According to PET-OMat-S (machine-learned potential), triclinic CrAg4 (P-1) has an atomic volume of 17.5 A^3/atom. According to SevenNet-0 (machine-learned potential), NbRuCo2 (I4/mmm) (remark: doubtful: it relaxed to a cell whose proportions differ from the given one's by over 8%) has a VRH shear modulus G of 46.55 GPa, a Young's modulus (Voigt–Reuss–Hill average) of 130.5 GPa, a C11 of 285.9 GPa, a C12 of 206.8 GPa, a C13 of 197.4 GPa and a C33 of 234.5 GPa. According to vdW-DF2, FeCo2Pt4Ni (P2/m) has a D(E) averaged from about 0.2 eV below to about 0.2 eV above E_F of 1.195 states/eV per atom, a spin polarisation of the electronic states near the Fermi level of -50.74 % and a largest on-site spin moment of 2.751 Bohr magnetons. At the HSE12 level, tetragonal Sb2O2Te (I4/mmm) (remark: doubtful) shows a theoretical direct gap E_g,dir of 1.885 eV. At the r²SCAN level, tetragonal NbMo2CrN2 (P4mm) (+3% biaxial strain in the (001) plane) (remark: doubtful) shows an atomic volume of 12.6 A^3/atom. According to PBEsol, tetragonal ordered CdS0.4Se0.6 (I4/mmm) has a D(E) averaged from about 0.2 eV below to about 0.2 eV above E_F of 0.212 states/eV per atom. According to PBEsol, Ba2LuGaAu2Te6 (C2/m) has an atomic volume of 29.2 A^3/atom. According to PBEsol, orthorhombic ordered Sr0.5Ca0.5IrAl3 (Amm2) has a D(E) averaged from about 0.2 eV below to about 0.2 eV above E_F of 0.519 states/eV per atom.